Calculated properties

r2SCAN gives Fe_B in cubic BAs (spin state with total moment 5 μB for defect charge 0 and 4 μB for defect charge -1) (remark: the spin is unsure; such barriers missed their lab check, and real ones can be far lower) an Eb,p (classical, CC diagram, q = -1 before capture) of 0.76 eV and a Marcus barrier height for hole trapping at the defect with charge -1 of 0.77 eV.

r²SCAN+rVV10//rev-vdW-DF2 gives N2O* → NO* + N* on Ir(111) already carrying 2.9 × 10¹⁴ CH2CHCH2/cm² (periodic surface cell of 1.03 square nanometres) (remark: the same calculation in rev-vdW-DF2 missed its lab check on clean surfaces' barriers; the barrier may be far too high, as the path may not begin at the reactant's lowest pose) an ETS − EIS, with the adsorbed reactant as initial state of 0.77 eV, an activation energy of the reverse reaction from the separately adsorbed products of 1.95 eV, a transition-state level on the energy profile, with the gas-phase reactant as zero of -0.45 eV and a transition-state energy relative to that on the clean surface, both referenced to the gas phase of -0.09 eV.

B3LYP-D4/C-PCM with 12 explicit outer waters predicts that [AuBr(H2O)]⁰(aq) (linear, spin multiplicity 1) has an Au–Br bond length (avg.) of 2.423 Å, an Au–water bond distance (avg.) of 2.092 Å, a number of solute–outer water hydrogen bonds with the solute as donor of 2 and a number of H-bonds accepted by the solute from the outer waters of 2.

PW6B95-D3(BJ)//ωB97X-D3(BJ) predicts that the gas-phase abstraction Ru(cymene)(tmm) + CH3 → Ru(cyclo[C(CH(CH2)(CH3))CHCHC(CH3)CHCH])(tmm) + CH4 (cymene: p-cymene, tmm: trimethylenemethane) (remark: the same calculation in ωB97M-V missed its lab check on transition metals' reaction enthalpies) has an enthalpy of reaction at 298 K of -19.2 kJ/mol.

r²SCAN on r²SCAN+rVV10 geometries gives a surface Si atom (bonded to 4 Co and Si, and to Ti of the adsorbate; 1.5 Å below the adsorbate-free surface's top heavy atom) beside reacted TiBr4 (split into Br3Ti (on Co and Si) and Br (on Co and Si)) on adsorbate-free (111) surface of CoSi2 with Si/Co/Si as its top three atomic layers (surface coverage 0.91 nm⁻²) (remark: other products may be lower) a net Bader charge of the silicon atom in the ground state of 0.61 e and an atoms-in-molecules (AIM) charge on Si with the core vacancy present and its charge counted of -0.44 e.

HSE06 gives V_O with added N near the a-Al2O3/a-InGa3Zn2O8 interface (0.3 Å into the a-InGa3Zn2O8 from interface 1) (remark: one site in one model; the passivant doesn't stay bonded at the defect; its depth differs with its charge) a net spin moment, q = +5 of 0.00 Bohr magnetons, a shortest bond length of the N atom, to O, charge state +5 of 1.080 Å and an IAO atomic charge of N for the defect in charge state +5 of 0.40 e.

binary-encounter-Bethe (BEB) theory on Hartree-Fock orbitals with an ωB97M-V threshold gives gaseous Al(allyl) (name: (allyl)aluminium) (remark: this method missed its lab check) a maximum of the total ionization cross section σ_ion(E) for electron collisions of 11.2 Å².

harmonic transition-state theory on rev-vdW-DF2 predicts that the reaction H2* → 2 H* on Mo(321) precovered with 6.3 I per nm² (1.11 nm² cell) (remark: this method missed its lab check on clean surfaces' barriers; an adsorbed state may be short-lived; getting through the layer probably has a higher barrier; the saddle is mainly another motion than the bond's breaking) has a log10(k1/s⁻¹), forward step, T = 200 °C of 8.9, a log10(k1/s⁻¹), forward step, T = 300 °C of 8.9 and a log10(k1/s⁻¹), forward step, T = 400 °C of 9.0.

r2SCAN gives a Ga atom (bonded to 4 O; 3.14 Å from the defect) at interstitial H (charge -1; as a hydroxyl; nearest metals Ga at 2.4 Å, In at 2.5 Å, Ga at 2.7 Å, Zn at 2.7 Å and In at 2.7 Å) in amorphous In-Ga-Zn-O (In:Ga:Zn = 2:1:1) (remark: such values missed their lab check; a learned potential made the glass; metals trap two of the electrons, and in HSE06 such forms are almost never as stable as charge +1; includes a lasting rearrangement of the glass) a ⁷¹Ga quadrupolar coupling constant C_Q of -16.2 MHz and an asymmetry parameter of the nuclear quadrupole interaction of 0.80.

PBEsol on r²SCAN geometries predicts that Ta migration by the interstitial mechanism in Nb2N (P-31m) (remark: not checked against measurements; a lower, disordered structure isn't counted) has an E_int − E_min, with E_int for the true interstitial and E_min for the lowest-energy form, on a host site of 0.35 eV.

RPBE//r²SCAN+rVV10 predicts that the reaction AsH3(g) → AsH2* + H* (dissociative adsorption; AsH2 goes to the Ga atom and H to the As atom) at two bonded surface atoms (bare Ga and bare As) on clean (110) surface of In0.5Ga0.5As (1.46 nm² simulation cell) (remark: not checked against measurements; one random arrangement of the alloy) has an energy of adsorption before reaction, with negative values for bound states of -0.06 eV, an energy of reaction, from isolated reactants to product of 0.35 eV and a reaction energy ΔE, separated reactants → product, at the most favorable site found of -0.11 eV.

r²SCAN+rVV10 predicts that EtOH adsorbed on bare amorphous Al2O3 (adsorbed without dissociation, 0.90/nm²) (remark: one small patch, and a learned potential made the glass; at best metastable, as a reacted form is lower in r2SCAN+rVV10) has a shortest adsorbate–surface O–Al distance of 1.91 Å and a largest adsorption-induced change in C-O bond length of 0.037 Å.

DD-RSH-CAM predicts that As_i in h-BN (remark: a lower state may be missing; this method missed its lab check) has a (-3/-1) level relative to the valence band maximum of 5.39 eV and a (-3/-1) level's depth below the conduction band minimum of 1.34 eV.

r²SCAN-D4//ωB97X-D3(BJ) predicts that the gas-phase reaction of CpRu(CO)2Et with SiH(CH3)3 to give CpRu(CO)2H and Si(CH2CH3)(CH3)3 (remark: not checked against measurements) has an enthalpy of reaction at 298 K of -64.5 kJ/mol.

r²SCAN+rVV10 gives the etch step (*Ge)GeH2Cl + HF(g) + H2O(g) → *GeH + GeH2ClF(g) + H2O(g) (HF breaking the last Ge-Ge back bond, with H2O as the proton's relay) on Ge(111) with a monolayer of H (one on each outermost Ge atom) (lateral cell size: 1.25 nm²) a d(Ge–H) of the new bond in the product of 1.54 Å.

rev-vdW-DF2 predicts that the reaction Mo(C6H6)2(g) + 4 SiHCl3(g) → MoSi2(s) + 2 C6H6(g) + 2 SiCl4(g) + 4 HCl(g) (remark: this method missed its lab check, putting depositions too far uphill) has a ΔE_rxn (electronic) of 0.08 eV.

LAK with a full core hole on r²SCAN geometries gives an O atom (neighbours Zn at 2.07 Å (which has 3 O), Zn at 2.07 Å (4 O), Zn at 2.11 Å (5 O), Zn at 2.13 Å (5 O), Zn at 2.32 Å (5 O); 2.67 Å from the defect) at an O vacancy (charge 0; the missing O was bonded to 4 Zn; nearest metals Zn at 1.4 Å, Zn at 1.6 Å, Zn at 1.7 Å, Zn at 2.3 Å and Zn at 3.1 Å) in non-crystalline In-Zn oxide of metal composition In:Zn = 1:2 (1 eV broadening applied, energy calibrant: measured ZnO peak) (remark: such values missed their lab check; a learned potential made the glass) an oxygen K-edge XAS onset (0.25 Mb cross-section threshold) of 531.40 eV, a centre of gravity of the oxygen K-edge X-ray absorption spectrum over 528–548 eV of 538.17 eV, a 1st peak energy in O K-XANES (of 4 peaks) of 533.8 eV, a hν at the 2nd of 4 O K-edge absorption maxima of 537.1 eV, a hν at O K-edge XAS peak 3 of 4 of 542.0 eV and a X-ray absorption peak energy Ep (O K edge, 4th of 4 peaks) of 546.5 eV.

RPBE//rev-vdW-DF2 gives the surface reaction AlBrCl* → AlCl* + Br* on aluminum-terminated D023-ZrAl3(110) an ETS − EIS, with the adsorbed reactant as initial state of 0.18 eV.

ωB97M-V/SMD//B3LYP-D4 predicts that the breaking of the Si-N bond of the SiN_x model cluster Si(NH2)2(OH)-N(SiH3)2 by the H3PO4/H3O⁺ pair in water (associative reaction path, 1 M etchant as a preformed complex, 3 added explicit waters) (remark: this method missed its lab check; in ωB97M-V/SMD it lies below a neighboring minimum, so is no barrier from that side) has a ΔG_TS1 relative to the sum of the isolated reactants (Si–O bond making, T = 25 °C) of -13.3 kJ/mol.

HSE06 on r²SCAN geometries predicts that a Zn atom (bonded to 3 O; to 4 O without the defect; 1.70 Å from the defect) at an O vacancy (charge 0; the missing O was bonded to 2 In and 2 Zn; nearest metals Zn at 1.7 Å, In at 1.8 Å, In at 2.1 Å, Zn at 2.3 Å and Zn at 3.0 Å) in non-crystalline In-Zn oxide of metal composition In:Zn = 1:1 (remark: such values missed their lab check; a learned potential made the glass; the sign means little, as η is near 1) has a C_Q(⁶⁷Zn) of -18.2 MHz.

r2SCAN gives the F_i-As_Si associate in Si-I (spin state with total moment 0 μB for defect charge +2 and 1 μB for defect charge +1) (remark: one charge is never the lowest (negative U); the pair isn't bound at some charges; such barriers missed their lab check, and real ones can be far lower) an Eb,p (classical, CC diagram, q = +1 before capture) of 0.04 eV.

ωB97M-V//r²SCAN+rVV10 gives InMe3 adsorbed on fluorinated bixbyite Y2O3(111), with 9.3 F per nm² (coverage 0.52 per nm², intact) (remark: not checked against measurements; one of several forms of this termination) a ΔE_ads (negative means binding) of -1.41 eV.

DD-PBE0 on HSE06 geometries predicts that Hf_Ga in zincblende GaAs (F-43m, #216) (charge 0, spin 1/2, about D2 symmetry, nucleus: Hf with 4 As at 2.58 to 2.59 Å, part of the defect and with the most spin) has a spin density integrated over the atom's Voronoi cell of 0.576 electrons.

HSE06-D3(BJ)//r²SCAN+rVV10 gives the reaction O-Sn(NMe2)3* + OH → O-Sn(NMe2)2(OH)* + NMe2 (ligand's substitution by a radical; following O-H* + Sn(NMe2)4 → O-Sn(NMe2)3* + HNMe2; the grafted Sn is bonded to one O and one OH of the surface) on hydroxylated rutile SnO2(110) at terminal and bridging OH coverages of 4.7 and 4.7 per nm² (1.29 nm² simulation cell) (remark: not checked against measurements; sensitive to the slab's thickness; the starting surface has a lower form) an overall reaction energy, from separated reactants to separated products of -1.56 eV.